Crystal	Space group	Theory	Remark	Result
ScTaNbO$_6$ (scandium tantalum niobium oxide)	P4$_2$nm	r2SCAN and HSE06	signs depend on the cell's orientation	piezoelectric stress constant (e$_{15}$) 0.27 C/m2; piezoelectric stress constant (e$_{31}$) -0.30 C/m2; piezoelectric stress constant (e$_{33}$) -0.06 C/m2
ZnBa$_2$Te$_2$F$_2$	P-4m2	r2SCAN+rVV10 and r2SCAN	signs depend on the cell's orientation	piezoelectric stress constant (e$_{15}$) 0.04 C/m2; piezoelectric stress constant (e$_{31}$) -0.07 C/m2
pharmacolite (CaHAsO$_4$·2H$_2$O)	-	r2SCAN+rVV10 and r2SCAN	signs depend on the cell's orientation	piezoelectric stress constant (e$_{31}$) 0.04 C/m2; piezoelectric stress constant (e$_{32}$) -0.10 C/m2; piezoelectric stress constant (e$_{33}$) -0.32 C/m2; piezoelectric stress constant (e$_{35}$) 0.16 C/m2
IrSiS	P21	r²SCAN	signs depend on the cell's orientation	piezoelectric stress constant (e$_{34}$) -0.13 C/m2; piezoelectric stress constant (e$_{36}$) 0.03 C/m2